Computed values

CaAg2S2 (P-3m1), (11-20) surface, 10.3 Å film | TM | electron affinity: 3.75 eV
Sr₂ScZrO₆(010) surface (P2₁/c, #14), 11.6 Å film | GGA-PBEsol | work function: 6.36 eV
In₃Ga₅P₂As₆ (P1, #1), Si_In (site 3 of 3), 1 in 6 | HSE06 (remark: doubtful: it includes the strain energy of another functional's geometry) | substitution energy: 1.37 eV
A15 V₃Sn, Sb_Sn, 1 in 8 | r²SCAN | density of states within about 0.4 eV of the Fermi level: 1.208 states/eV per atom
Rh₃Ga(100) surface (Pmmn, #59), 6.6 Å film | r²SCAN | work function: 4.81 eV
TiPdPb (F-43m), neutral Ti-on-Pd antisite, 24-atom cell | PBEsol+SOC (remark: doubtful: the moment doesn't fit the electron count, so bands are partly filled on this k-mesh) | net spin moment of the cell: 3.554 μB | largest spin moment on one atom: 0.985 μB | largest orbital moment on one atom, in size: 0.024 μB
ZrNbCAs (P-3m1), (11-20) surface, 6.7 Å film | HSE06 (remark: doubtful: it includes the strain energy of another functional's geometry) | surface energy: 2.37 J/m2
Ga19Pb2N9P12 (P1), far pair | GGA-PBEsol (remark: doubtful: the cells may differ in a second way, such as a distortion that only some of them made, so their differences needn't come from the stated change) | interaction energy of the pair (negative for attraction): -0.281 eV